DFT results

Within r2SCAN on HSE06 geometries, a pair made of a substitutional nitrogen impurity at the oxygen site and a substitutional silicon impurity at the indium site in bixbyite indium(III) oxide (charge +3, spin 1/2, on the In site with 6 O at a mean 2.19 Å, about C1 symmetry, nucleus: In with 5 O at 2.12 to 2.15 Å, 3.0 Å from the atom with the most spin) is found to have a quadrupole coupling eQVzz/h of ¹¹⁵In of 232 MHz and a net spin on the atom (in its Voronoi cell) of 0.000 electrons.

A pair made of a fluorine interstitial and a fluorine interstitial in monoclinic IGZO (InGaZnO₄) (P2/m) (Ga and Zn ordered in rows, charge -1, spin 1/2, about Cs symmetry, nucleus: In with 6 O at 2.15 to 2.24 Å, 4.58 Å from the atom with the most spin, mean of 2 alike) was studied in DD-PBE0 on HSE06 geometries (remark: this charge is never the stable one), where its quadrupole coupling eQVzz/h of ¹¹⁵In equals 167 MHz and its net spin on the atom (in its Voronoi cell) equals 0.001 electrons.